Computed values

r²SCAN run on Ca2IrCdC (space group P4/mmm), using the Ca2IrAgC cell parameters finished: density of states within about 0.2 eV of the Fermi level = 0.412 states/eV per atom